First-principles data

Compound & Symmetry & System & Theory & Remark & Initial-state C 1s core-level binding energy shift relative to the pristine crystal for an atom 3.1 Å from the defect center (higher value of 2 inequivalent site types at that distance) [eV] & Initial-state Si 2p core-level binding energy shift relative to the pristine crystal for an atom 3.4 Å from the defect center [eV] & Initial-state C 1s core-level binding energy shift relative to the pristine crystal for an atom 3.9 Å from the defect center [eV] & Si 2p ΔBE (initial state, defective minus perfect crystal, 3-atom average at 4.0 Å from the defect center) [eV] & Initial-state Si 2p core-level binding energy shift relative to the pristine crystal for an atom 4.5 Å from the defect center [eV] \\
\hline
4H-SiC & P63mc & C on Si's site next to Ge on Si's site, 4H polytype, charge 0, on the Si site with 4 C at 1.89 to 1.90 Å and the Si site with 4 C at 1.88 to 1.89 Å & r²SCAN & such values missed their lab check & 0.75 & 0.01 & 0.13 & 0.00 & -0.02 \\